crystal  symmetry  system  theory  result
intermetallic Pd8PtAl2  C2/m  -  r²SCAN  Pd–Al nearest-neighbor distance 2.69 Å; minimum Pd–Pd interatomic distance 2.70 Å; Pd–Pt nearest-neighbor distance 2.70 Å
lanthanum vanadium germanide LaVGe3  P6_3/mmc  -  r²SCAN  ΔE_f -0.64 eV per atom
rubidium lutetium sulfide Rb6LuS4  P6_3mc  -  r2SCAN+rVV10  number of electrons in occupied 4p states per Rb atom 6.0; barycentre of the filled part of the Rb 4p band referenced to the Fermi energy -13.72 eV; number of electrons in occupied 5d states per Lu atom 2.1; number of electrons in occupied 4f states per Lu atom 14; barycentre of the filled part of the Lu 4f band referenced to the Fermi energy -6.06 eV; number of electrons in occupied 3p states per S atom 5.1
ordered BaSe0.5S0.5  R3m  -  r2SCAN+rVV10  calculated VBM–CBM gap 2.42 eV
Ba6CuAg3  P21/m  -  r²SCAN  average QTAIM charge of Ba 0.87 e; average QTAIM charge of Cu -1.27 e; average QTAIM charge of Ag -1.32 e
USbS4  C2/m  121Sb Mössbauer spectrum  r2SCAN+rVV10  antimony isomer shift referenced to InSb -8.16 mm/s; Sb quadrupole interaction eQV_zz -2.13 mm/s; Sb-site V_zz 4.87 ×10²¹ V/m²; EFG asymmetry (Sb) 0.42
intermetallic Au2Al2Sn  I4/mmm  -  r²SCAN  unscreened plasma frequency 7.82 eV; Fermi velocity v_F (rms) 11.0 ×10⁵ m/s; ρ·λ 9.29 ×10⁻¹⁶ Ω m²; smallest principal plasma frequency 6.56 eV; maximum plasma frequency 8.38 eV; figure of merit ρλ along the optimal transport axis 8.29 ×10⁻¹⁶ Ω m²
Na6W6O19(SeO3)2  C2  -  r²SCAN  hull distance 0.0 meV per atom; energy of cohesion 5.46 eV per atom; theoretical density 5.82 g/cm3; formation energy E_f calculated with spin–orbit coupling (SOC) -2.108 eV per atom
sodium silver bromide NaAgBr4  P2_1/c  -  r2SCAN+rVV10  hole DOS mass m_dh 4.3 m₀; VB effective density of states at room temperature 2.3e+20 per cm³; energy offset between the first and second valence bands 0.03 eV
intermetallic YTaCo2  P4/mmm  -  r²SCAN  modulus of the Co atomic spin moment with SO coupling 1.48 μB
intermetallic YZn5Ga2  Immm  -  r²SCAN  Re ε_r at 633 nm wavelength -0.72; Im(ε) at 633 nm 27
intermetallic YCoGa5  P4/mmm  -  r²SCAN  Co–Ga nearest-neighbor distance 2.45 Å; Y–Ga nearest-neighbor distance 2.96 Å
Tl2TaSCl5  I4mm  -  r2SCAN+rVV10  mean atomic volume 26.2 A^3/atom
bismuth niobium telluride BiNb3Te3  P6_3/m  -  r2SCAN+rVV10  elastic constant C11 93.1 GPa; elastic constant C12 42.3 GPa; elastic constant C13 57.8 GPa; elastic constant C33 117 GPa; elastic constant C44 59.1 GPa
Cu3FeS4  I-42m  -  r²SCAN  average QTAIM charge of Cu 0.64 e; average QTAIM charge of Fe 1.17 e; average QTAIM charge of S -0.77 e
AgCu2PS4  I-42m  -  r²SCAN  rate of change of the band gap with pressure 58.1 meV/GPa; calculated bandgap volume deformation potential α_V -4.56 eV; calculated derivative of the smallest direct gap with respect to ln V -4.47 eV; bulk modulus 78.5 GPa
intermetallic YPd2Zn2  I4/mmm  -  r²SCAN  L* 84; CIE a* 3; CIELAB b* 17; C* (CIELAB color) 17
thallium lead nickel fluoride Tl2PbNiF6  Pmmn  -  r2SCAN+U  calculated minimum vertical gap between the valence and conduction bands 3.93 eV; calculated energy gap including spin-orbit interaction 3.60 eV
Na(H3PO4)(HSO4)  P2_1  -  r2SCAN+rVV10 shifted to the HSE06 gap  absorption threshold for vertical transitions at α = 1 μm⁻¹ 9.03 eV; calculated absorption threshold measured from the band-gap energy 1.18 eV; absorption threshold for vertical transitions at α = 10 μm⁻¹ 9.79 eV; 589 nm absorption coefficient due to k-conserving transitions 0.00 per μm; ideal PCE at 0.5 μm absorber thickness (direct transitions only) 0.0 %
Li3Cr2PaTe6  C2/m  -  r2SCAN+rVV10  mean atomic volume 25.4 A^3/atom
Ca4PdIn3  P4/mmm  -  r²SCAN  average interband ε₂ between 800 and 2500 nm 17
intermetallic YMg12  I4/mmm  -  r²SCAN  elastic constant C11 92.3 GPa; elastic constant C12 11.5 GPa; elastic constant C13 20.7 GPa; elastic constant C33 79.5 GPa; elastic constant C44 32.1 GPa; elastic constant C66 24.6 GPa
strontium calcium rhodium oxide Sr2CaRhO6  Fm-3m  -  r²SCAN  ΔE_f -2.19 eV per atom
intermetallic Mg2In  P-1  -  r²SCAN  unscreened plasma frequency 7.53 eV; Fermi velocity v_F (rms) 11.3 ×10⁵ m/s; ρ·λ 10.3 ×10⁻¹⁶ Ω m²; smallest principal plasma frequency 7.35 eV; maximum plasma frequency 7.69 eV; figure of merit ρλ along the optimal transport axis 9.76 ×10⁻¹⁶ Ω m²
InOF  P4_12_12  -  r²SCAN  energy offset between the first and second valence bands 0.26 eV
strontium tin telluride Sr2SnTe4  Ama2  -  r2SCAN+rVV10  compression modulus 25 GPa
intermetallic Sc4Fe2Ga5  P2/m  -  r²SCAN  number of electrons in occupied 4p states per Ga atom 2.3; barycentre of the filled part of the Ga 4p band referenced to the Fermi energy -2.80 eV
intermetallic La5Co2Cu5  C2/m  -  r²SCAN  number of electrons in occupied 3d states per Cu atom 9.7; barycentre of the filled part of the Cu 3d band referenced to the Fermi energy -3.15 eV
C16H28N2O5S  P1  -  r2SCAN+rVV10 shifted to the HSE06 gap  static refractive index n(0) 1.60; ε_∞ 2.55; real part of the complex refractive index at 589 nm 1.61; birefringence Δn at long wavelengths 0.048; 589 nm birefringence 0.050; reciprocal dispersive power 62
YbC6  P63/mmc  -  r²SCAN  mean atomic volume 10.2 A^3/atom
C8H16CuN6O7  P-1  -  r2SCAN+rVV10  number of electrons in occupied 2p states per N atom 3.7; centroid of the occupied N 2p PDOS (E_VBM = 0) -5.73 eV; number of electrons in occupied 1s states per H atom 0.5; centroid of the occupied H 1s PDOS (E_VBM = 0) -7.49 eV
bismuth platinum oxide BiPt2O4  I4_1/a  -  r²SCAN  G-modulus 49.4 GPa; elastic modulus 135 GPa; Poisson's ratio σ 0.36; theoretical density 12.3 g/cm3; bulk modulus 165 GPa; A_U 3.5